MACE-MPA-0 (machine-learned potential) run on PtCu3 (C2/m), -0.75% biaxial strain in the (100) plane finished: volume = 13 Å³ per atom
CHGNet 0.3.0 (machine-learned potential) run on orthorhombic Co2RuSi3V3 (No. 44), biaxially strained by +2.4% in the (001) plane finished: volume = 15 Å³ per atom
PET-OMAD-S (machine-learned potential) run on zinc-blende GaSb (F-43m) finished: volume = 29 Å³ per atom
SevenNet-l3i5 (machine-learned potential) run on tetragonal ordered Cd0.5Zn0.5O (No. 115) finished: volume = 15 Å³ per atom
MACE-MPA-0+D3(BJ) (machine-learned potential) run on InGaS2 (P-6m2) finished: volume = 24 Å³ per atom
PET-OMAD-S (machine-learned potential) run on Al2InN3 (I4/mmm) finished: volume = 10 Å³ per atom
PBE run on Pb2ZrTiO6 (P4mm) finished: volume = 14 Å³ per atom
PBE run on monoclinic Ge3PbSSeTe2 (No. 6) finished: volume = 27 Å³ per atom